Relaxed structures from a DFT study of the reaction ZnEt* → Zn* + Et* (further dissociation; following ZnEt2 → ZnEt* + Et*; the grafted Zn is bonded to three Al of the surface) on bare Al(111)

They can include metastable forms and reference structures, such as a clean host or a free molecule. Learned potentials proposed many of the starting structures, and made any amorphous part.

A slab (Al64C4H10Zn), relaxed in r2SCAN+rVV10 with the first 32 atoms held:
79
Lattice="11.281 0 0 -5.6405 9.7696 0 0 0 25" pbc="T T F"
Al 0 1.628 6
Al 2.82 1.628 6
Al 5.64 1.628 6
Al 8.461 1.628 6
Al -1.41 4.071 6
Al 1.41 4.071 6
Al 4.23 4.071 6
Al 7.051 4.071 6
Al -2.82 6.513 6
Al 0 6.513 6
Al 2.82 6.513 6
Al 5.64 6.513 6
Al -4.23 8.956 6
Al -1.41 8.956 6
Al 1.41 8.956 6
Al 4.23 8.956 6
Al 1.41 0.814 8.303
Al 4.23 0.814 8.303
Al 7.051 0.814 8.303
Al 9.871 0.814 8.303
Al 0 3.257 8.303
Al 2.82 3.257 8.303
Al 5.64 3.257 8.303
Al 8.461 3.257 8.303
Al -1.41 5.699 8.303
Al 1.41 5.699 8.303
Al 4.23 5.699 8.303
Al 7.051 5.699 8.303
Al -2.82 8.141 8.303
Al 0 8.141 8.303
Al 2.82 8.141 8.303
Al 5.64 8.141 8.303
Al 8.46 0.001 10.58
Al 4.242 2.436 10.591
Al 7.047 2.441 10.613
Al 9.868 2.441 10.572
Al 1.413 2.475 10.599
Al -2.815 4.891 10.582
Al 0.027 4.866 10.606
Al 2.783 4.876 10.592
Al 5.648 4.886 10.593
Al -4.228 7.326 10.583
Al -1.415 7.324 10.582
Al 1.408 7.332 10.573
Al 4.236 7.326 10.578
Al -5.635 9.765 10.576
Al -2.821 9.765 10.576
Al 0.001 9.766 10.587
Al 4.177 4.093 12.822
Al -0.001 1.628 12.855
Al 2.829 1.622 12.864
Al 5.651 1.581 12.936
Al 8.464 1.619 12.906
Al -1.396 4.062 12.869
Al 7.094 4.085 12.904
Al -2.818 6.523 12.894
Al 0.003 6.516 12.866
Al 2.81 6.532 12.857
Al 5.645 6.51 12.904
Al -4.229 8.945 12.889
Al -1.414 8.942 12.893
Al 1.418 8.95 12.895
Al 4.234 8.953 12.889
Al 1.398 4.066 13.423
Zn 5.553 3.283 14.897
C 1.458 4.091 15.444
H 2.355 4.658 15.723
H 0.605 4.693 15.778
H 2.322 2.13 15.858
H 0.563 2.152 15.9
C 1.456 2.736 16.145
H 4.59 5.802 16.403
H 6.33 5.724 16.637
C 5.338 3.784 16.779
C 5.379 5.299 16.97
H 4.386 3.369 17.122
H 1.484 2.84 17.235
H 6.13 3.292 17.352
H 5.25 5.579 18.021

A slab (Al64C4H10Zn), relaxed in r2SCAN+rVV10 with the first 32 atoms held:
79
Lattice="11.281 0 0 -5.6405 9.7696 0 0 0 25" pbc="T T F"
Al 0 1.628 6
Al 2.82 1.628 6
Al 5.64 1.628 6
Al 8.461 1.628 6
Al -1.41 4.071 6
Al 1.41 4.071 6
Al 4.23 4.071 6
Al 7.051 4.071 6
Al -2.82 6.513 6
Al 0 6.513 6
Al 2.82 6.513 6
Al 5.64 6.513 6
Al -4.23 8.956 6
Al -1.41 8.956 6
Al 1.41 8.956 6
Al 4.23 8.956 6
Al 1.41 0.814 8.303
Al 4.23 0.814 8.303
Al 7.051 0.814 8.303
Al 9.871 0.814 8.303
Al 0 3.257 8.303
Al 2.82 3.257 8.303
Al 5.64 3.257 8.303
Al 8.461 3.257 8.303
Al -1.41 5.699 8.303
Al 1.41 5.699 8.303
Al 4.23 5.699 8.303
Al 7.051 5.699 8.303
Al -2.82 8.141 8.303
Al 0 8.141 8.303
Al 2.82 8.141 8.303
Al 5.64 8.141 8.303
Al 8.461 0 10.58
Al 4.241 2.436 10.59
Al 7.048 2.441 10.612
Al 9.868 2.44 10.572
Al 1.413 2.474 10.6
Al -2.815 4.891 10.582
Al 0.027 4.866 10.608
Al 2.782 4.876 10.592
Al 5.648 4.887 10.593
Al -4.228 7.325 10.583
Al -1.414 7.323 10.582
Al 1.408 7.332 10.573
Al 4.235 7.326 10.578
Al -5.635 9.764 10.576
Al -2.821 9.764 10.576
Al 0.001 9.767 10.586
Al 4.177 4.095 12.821
Al -0.001 1.624 12.855
Al 2.829 1.621 12.863
Al 5.652 1.587 12.936
Al 8.465 1.619 12.905
Al -1.396 4.061 12.868
Al 7.096 4.087 12.903
Al -2.816 6.523 12.895
Al 0.003 6.518 12.867
Al 2.808 6.534 12.857
Al 5.644 6.508 12.904
Al -4.227 8.942 12.888
Al -1.412 8.944 12.893
Al 1.418 8.954 12.895
Al 4.234 8.951 12.889
Al 1.397 4.065 13.415
Zn 5.547 3.294 14.897
C 1.46 4.098 15.436
H 2.351 4.677 15.71
H 0.6 4.69 15.771
H 2.347 2.147 15.851
H 0.588 2.153 15.907
C 1.477 2.746 16.142
H 4.605 5.816 16.418
H 6.353 5.744 16.591
C 5.371 3.803 16.782
C 5.415 5.32 16.96
H 1.513 2.855 17.231
H 4.429 3.389 17.151
H 6.178 3.316 17.338
H 5.322 5.607 18.013

A slab (Al64C4H10Zn), relaxed in r2SCAN+rVV10 with the first 32 atoms held:
79
Lattice="11.281 0 0 -5.6405 9.7696 0 0 0 25" pbc="T T F"
Al 0 1.628 6
Al 2.82 1.628 6
Al 5.64 1.628 6
Al 8.461 1.628 6
Al -1.41 4.071 6
Al 1.41 4.071 6
Al 4.23 4.071 6
Al 7.051 4.071 6
Al -2.82 6.513 6
Al 0 6.513 6
Al 2.82 6.513 6
Al 5.64 6.513 6
Al -4.23 8.956 6
Al -1.41 8.956 6
Al 1.41 8.956 6
Al 4.23 8.956 6
Al 1.41 0.814 8.303
Al 4.23 0.814 8.303
Al 7.051 0.814 8.303
Al 9.871 0.814 8.303
Al 0 3.257 8.303
Al 2.82 3.257 8.303
Al 5.64 3.257 8.303
Al 8.461 3.257 8.303
Al -1.41 5.699 8.303
Al 1.41 5.699 8.303
Al 4.23 5.699 8.303
Al 7.051 5.699 8.303
Al -2.82 8.141 8.303
Al 0 8.141 8.303
Al 2.82 8.141 8.303
Al 5.64 8.141 8.303
Al 0.004 0.001 10.563
Al 5.639 0.037 10.599
Al 4.262 2.433 10.589
Al 7.021 2.43 10.592
Al -1.411 2.451 10.552
Al 1.413 2.484 10.592
Al -2.821 4.89 10.576
Al 0.029 4.87 10.598
Al 2.789 4.868 10.612
Al 5.641 4.893 10.611
Al -4.229 7.326 10.569
Al -1.413 7.321 10.572
Al 1.404 7.326 10.564
Al 4.23 7.324 10.568
Al -2.824 9.767 10.556
Al 2.82 9.768 10.556
Al -0.008 1.626 12.829
Al 2.836 1.611 12.817
Al 8.466 1.614 12.829
Al -1.401 4.062 12.844
Al -1.419 8.936 12.838
Al 1.416 8.951 12.84
Al 4.21 4.04 12.851
Al 7.096 4.034 12.873
Al -2.825 6.519 12.898
Al -0.002 6.512 12.852
Al 2.808 6.529 12.864
Al 5.64 6.605 12.869
Al -4.228 8.968 12.867
Al 4.228 8.974 12.864
Al 5.655 1.591 13.418
Al 1.401 4.064 13.357
Zn 5.659 4.971 14.854
C 5.615 1.437 15.436
C 1.412 4.068 15.382
H 5.182 0.458 15.675
H 2.349 4.555 15.68
H 0.607 4.739 15.702
H 2.086 2.032 15.797
H 0.335 2.221 15.818
H 4.89 2.181 15.79
H 7.674 0.85 15.851
H 7.399 2.585 15.955
C 1.277 2.716 16.076
C 6.948 1.609 16.161
H 6.837 1.525 17.247
H 1.301 2.813 17.167

A slab (Al64C4H10Zn), relaxed in r2SCAN+rVV10 with the first 32 atoms held:
79
Lattice="11.281 0 0 -5.6405 9.7696 0 0 0 25" pbc="T T F"
Al 0 1.628 6
Al 2.82 1.628 6
Al 5.64 1.628 6
Al 8.461 1.628 6
Al -1.41 4.071 6
Al 1.41 4.071 6
Al 4.23 4.071 6
Al 7.051 4.071 6
Al -2.82 6.513 6
Al 0 6.513 6
Al 2.82 6.513 6
Al 5.64 6.513 6
Al -4.23 8.956 6
Al -1.41 8.956 6
Al 1.41 8.956 6
Al 4.23 8.956 6
Al 1.41 0.814 8.303
Al 4.23 0.814 8.303
Al 7.051 0.814 8.303
Al 9.871 0.814 8.303
Al 0 3.257 8.303
Al 2.82 3.257 8.303
Al 5.64 3.257 8.303
Al 8.461 3.257 8.303
Al -1.41 5.699 8.303
Al 1.41 5.699 8.303
Al 4.23 5.699 8.303
Al 7.051 5.699 8.303
Al -2.82 8.141 8.303
Al 0 8.141 8.303
Al 2.82 8.141 8.303
Al 5.64 8.141 8.303
Al -1.408 2.439 10.549
Al 2.818 -0.001 10.574
Al 5.641 -0.001 10.574
Al 4.229 2.441 10.614
Al 1.41 2.476 10.595
Al 7.051 2.475 10.588
Al 0.033 4.873 10.592
Al 2.795 4.864 10.617
Al 5.664 4.863 10.615
Al 8.426 4.871 10.596
Al -1.409 7.327 10.568
Al 1.416 7.326 10.563
Al 4.231 7.312 10.577
Al 7.048 7.325 10.562
Al 2.82 9.759 10.564
Al 5.643 9.76 10.569
Al -0.018 1.625 12.846
Al 8.48 1.625 12.83
Al -1.407 4.07 12.811
Al -2.82 6.539 12.834
Al 0.004 6.54 12.835
Al 2.741 1.608 12.863
Al 5.719 1.61 12.86
Al 4.231 4.09 12.895
Al 2.816 6.521 12.863
Al 5.649 6.514 12.862
Al -4.243 8.947 12.875
Al 1.427 8.95 12.871
Al 4.234 8.949 12.87
Al -1.409 8.969 12.9
Al 1.373 4.094 13.437
Al 7.091 4.081 13.433
Zn 4.228 2.277 14.863
C 7.25 4.188 15.448
C 1.288 4.148 15.458
H 7.865 5.068 15.676
H 8.83 2.725 15.807
H 1.197 3.104 15.786
H 6.247 4.418 15.83
H 2.273 4.489 15.8
H -0.809 4.678 15.778
H 0.289 6.054 15.82
H 7.206 2.068 15.966
C 0.191 4.998 16.092
C 7.817 2.957 16.152
H 7.87 3.094 17.237
H 0.215 4.945 17.186

A slab (Al64C4H10Zn), relaxed in r2SCAN+rVV10 with the first 32 atoms held:
79
Lattice="11.281 0 0 -5.6405 9.7696 0 0 0 25" pbc="T T F"
Al 0 1.628 6
Al 2.82 1.628 6
Al 5.64 1.628 6
Al 8.461 1.628 6
Al -1.41 4.071 6
Al 1.41 4.071 6
Al 4.23 4.071 6
Al 7.051 4.071 6
Al -2.82 6.513 6
Al 0 6.513 6
Al 2.82 6.513 6
Al 5.64 6.513 6
Al -4.23 8.956 6
Al -1.41 8.956 6
Al 1.41 8.956 6
Al 4.23 8.956 6
Al 1.41 0.814 8.303
Al 4.23 0.814 8.303
Al 7.051 0.814 8.303
Al 9.871 0.814 8.303
Al 0 3.257 8.303
Al 2.82 3.257 8.303
Al 5.64 3.257 8.303
Al 8.461 3.257 8.303
Al -1.41 5.699 8.303
Al 1.41 5.699 8.303
Al 4.23 5.699 8.303
Al 7.051 5.699 8.303
Al -2.82 8.141 8.303
Al 0 8.141 8.303
Al 2.82 8.141 8.303
Al 5.64 8.141 8.303
Al -1.411 2.443 10.551
Al 4.23 2.442 10.612
Al 1.411 2.476 10.587
Al 7.049 2.475 10.588
Al 0.033 4.872 10.6
Al 2.795 4.866 10.611
Al 5.665 4.866 10.612
Al 8.426 4.872 10.602
Al -1.409 7.325 10.571
Al 1.412 7.326 10.564
Al 4.229 7.313 10.576
Al 7.049 7.327 10.561
Al -2.82 9.768 10.572
Al 0 9.767 10.573
Al 2.819 9.76 10.567
Al 5.642 9.76 10.566
Al -0.017 1.622 12.833
Al 8.476 1.625 12.838
Al -1.409 4.068 12.824
Al -2.819 6.539 12.84
Al 0 6.535 12.843
Al 2.745 1.607 12.855
Al 5.716 1.607 12.858
Al 4.228 4.096 12.886
Al 2.81 6.515 12.862
Al 5.647 6.52 12.857
Al -4.242 8.948 12.871
Al 1.423 8.948 12.871
Al 4.23 8.949 12.875
Al -1.408 8.967 12.897
Al 1.381 4.072 13.446
Al 7.08 4.082 13.429
Zn 4.232 2.304 14.851
C 7.2 4.209 15.444
C 1.241 4.167 15.461
H 0.54 4.98 15.69
H 7.841 5.068 15.674
H -0.18 2.558 15.848
H 2.219 4.5 15.83
H 6.197 4.479 15.799
H 8.725 2.709 15.862
H 1.5 2.064 15.989
H 7.081 2.095 15.98
C 0.808 2.891 16.179
C 7.709 2.97 16.176
H 0.757 3.028 17.264
H 7.735 3.115 17.26

A slab (Al64C4H10Zn), relaxed in r2SCAN+rVV10 with the first 32 atoms held:
79
Lattice="11.281 0 0 -5.6405 9.7696 0 0 0 25" pbc="T T F"
Al 0 1.628 6
Al 2.82 1.628 6
Al 5.64 1.628 6
Al 8.461 1.628 6
Al -1.41 4.071 6
Al 1.41 4.071 6
Al 4.23 4.071 6
Al 7.051 4.071 6
Al -2.82 6.513 6
Al 0 6.513 6
Al 2.82 6.513 6
Al 5.64 6.513 6
Al -4.23 8.956 6
Al -1.41 8.956 6
Al 1.41 8.956 6
Al 4.23 8.956 6
Al 1.41 0.814 8.303
Al 4.23 0.814 8.303
Al 7.051 0.814 8.303
Al 9.871 0.814 8.303
Al 0 3.257 8.303
Al 2.82 3.257 8.303
Al 5.64 3.257 8.303
Al 8.461 3.257 8.303
Al -1.41 5.699 8.303
Al 1.41 5.699 8.303
Al 4.23 5.699 8.303
Al 7.051 5.699 8.303
Al -2.82 8.141 8.303
Al 0 8.141 8.303
Al 2.82 8.141 8.303
Al 5.64 8.141 8.303
Al 5.643 0.023 10.601
Al 4.231 2.433 10.58
Al 7.056 2.443 10.616
Al 9.868 2.422 10.565
Al 1.4 2.459 10.579
Al -2.791 4.902 10.563
Al 0.031 4.865 10.588
Al 2.766 4.893 10.55
Al -1.4 7.337 10.579
Al 1.405 7.342 10.579
Al 4.242 7.306 10.602
Al 7.054 7.297 10.603
Al 5.644 9.731 10.578
Al -2.824 9.752 10.578
Al 2.818 9.755 10.585
Al 5.642 4.87 10.656
Zn 3.874 4.017 12.694
Al 0.004 1.585 12.85
Al 2.781 1.585 12.849
Al -1.319 4.047 12.841
Al 8.504 1.585 12.892
Al 7.296 4.069 12.9
Al 0.026 6.538 12.87
Al 2.781 6.522 12.86
Al -2.735 6.561 12.876
Al -4.229 8.897 12.897
Al 4.239 8.898 12.899
Al -1.383 9.016 12.905
Al 1.401 9.009 12.907
Al 5.636 1.773 12.989
Al 5.66 6.432 13.008
Al 1.354 4.054 13.504
Al 5.409 4.221 14.646
C 1.413 4.069 15.516
H 2.724 2.353 15.833
H 2.142 4.838 15.801
H 0.442 4.429 15.874
H 1.013 1.97 15.959
C 1.759 2.739 16.181
H 5.022 1.814 16.629
C 5.255 3.989 16.599
H 6.686 2.349 16.801
H 4.226 4.218 16.896
C 5.655 2.587 17.073
H 5.884 4.748 17.076
H 1.823 2.825 17.271
H 5.573 2.491 18.159
